Simulation summary

We ran r2SCAN meta-GGA on Y₄AgAl₃ in P4/mmm and found that its electronic density of states near the Fermi level (within about 0.2 eV) is 0.553 states/eV per atom.
We ran MS-PBEl on the Zr_Ta defect in Ti₃TaC₂N₂ in R-3m (1 out of 4) (remark: doubtful: it includes the strain energy of another functional's geometry) and found that its substitutional energy is -0.23 eV.
When IrCo3Ni2 in P3m1 is calculated with GGA-PBEsol, the electronic density of states near the Fermi level (within about 0.2 eV) is 1.218 states/eV per atom, the degree of spin polarisation around E_F is -37.29 %, the G_VRH is 119.0 GPa, the Young's modulus (Voigt–Reuss–Hill average) is 307.9 GPa, the elastic modulus C11 is 441.9 GPa and the elastic modulus C12 is 185.6 GPa.
We ran vdW-DF3-opt2 on the Mg_Ga defect (site 1 of 4) in Ga₄N₂PAs in Pm (1 out of 16) and found that its electronic density of states near the Fermi level (within about 0.4 eV) is 0.131 states/eV per atom.
We ran DFT-LDA on SrMgBiI in R-3m and found that its lowest optical-branch frequency at the BZ center (negative for an imaginary mode) is 32.28 cm^-1.
When the Ge_Si defect (site 2 of 11) in SnSi₁₅ in Pmm2 (1 out of 30) is calculated with evGW0@PBEsol, the calculated widest DOS gap near the Fermi level E_F is 0.575 eV and the calculated gap between the highest occupied and lowest unoccupied levels is 0.575 eV.
When MgAs₂P₂ in P2₁/c is calculated with WC, the mean atomic volume is 21.3 Å³ per atom.
When the Fe_Ga defect in Hf₄AuGaN₂ in P-6m2 (1 out of 4) is calculated with r2SCAN+rVV10, the electronic density of states near the Fermi level (within about 0.4 eV) is 0.375 states/eV per atom, the degree of spin polarisation around E_F is 1.90 %, the net spin magnetization integrated over the cell is 2.903 μ_B and the largest local spin magnetic moment μ_spin is 3.032 μ_B.
We ran MACE-MPA-0 (machine-learned potential) on TaCo₅Al₄ in P4/mmm and found that its lowest optical-branch frequency at the BZ center (negative for an imaginary mode) is 70.21 cm^-1.
We ran r2SCAN+SOC on Sc₆C₂Bi₃ in I4/mmm and found that its calculated band gap is 0.00 eV.
We ran r2SCAN+rVV10 on a sheet of HfSnS4 in Pmc21 (3 layers) and found that its EA is 6.21 eV.
We ran r2SCAN meta-GGA on the V_Al⁰ defect in Ca₂PdAl₃ in R-3m (supercell size: 24 atoms, reference: pure elements) and found that its defect formation enthalpy ΔH_f is 1.55 eV.
We ran r2SCAN+SOC on VSn₂O₆ in C2/m and found that its largest local spin magnetic moment μ_spin is 1.023 μ_B and its highest atom-resolved orbital moment m_L in absolute value is 0.018 μ_B.
When the V_Mg⁰ defect in Mg₃Ag₃Sn in P6₃/m (supercell size: 28 atoms, reference: pure elements) is calculated with HSE06 hybrid DFT (remark: doubtful: it includes the strain energy of another functional's geometry), the defect formation enthalpy ΔH_f is 0.72 eV.
We ran GGA-PBEsol on the V_Ge⁰ defect (site 3 of 3) in Sn₂Si₆C₅Ge₃ in Pm (supercell size: 32 atoms, reference: pure elements) and found that its defect formation enthalpy ΔH_f is 0.38 eV.
We ran GGA-PBEsol on a (110)-oriented surface of ε-Ti₂N in P4₂/mnm (6.9 Å thin film) and found that its electronic density of states near the Fermi level (within about 0.2 eV) is 0.909 states/eV per atom.
We ran SevenNet-l3i5 (machine-learned potential) on La₆As₃Bi₂Sb in C2/m and found that its bulk modulus B is 54 GPa.
When the Ru_Mo⁰ defect (next to 2 C and 1 N) in Mo₂Ru₂CN in Pm (supercell size: 36 atoms, reference: pure elements) is calculated with GGA-PBEsol (remark: doubtful: it relaxed to a cell whose proportions differ from the given one's by over 8%), the defect formation enthalpy ΔH_f is 0.89 eV.
When the (010) surface of NiWO4 in P2/c (5.6 Å film) is calculated with HSE06 hybrid DFT (remark: not the ground state), the largest local spin magnetic moment μ_spin is 1.742 μ_B.
We ran r2SCAN meta-GGA on Sn substituting for In in La2Ag4InGa3 in P-4m2 (1 in 4) and found that its a-axis length is 4.446 Å, its unit-cell edge length c is 11.10 Å, its average of the 4 shortest interatomic distances from the doping site is 2.737 Å and its ΔV/V (per-atom volumes) is -0.029 %.
When a (10-10)-oriented surface of HfCoAl in P-62m (11.8 Å thin film) is calculated with HSE06 hybrid DFT, the work function is 4.10 eV.
We ran GGA-PBEsol on a (11-20)-oriented surface of Al₄AsSb₃ in P3m1 (10.6 Å thin film) and found that its surface energy is 0.54 J/m^2.
We ran HSE06 hybrid DFT on the (100) surface of CaPt2AlSi in P4/nmm (16.5 Å film) (remark: doubtful: it includes the strain energy of another functional's geometry) and found that its surface energy is 1.11 J/m^2.
When the V_Sr⁰ defect in LiSrP in P4/nmm (supercell size: 24 atoms, reference: pure elements) is calculated with vdW-DF-cx (remark: doubtful: it includes the strain energy of another functional's geometry), the defect formation enthalpy ΔH_f is 3.92 eV.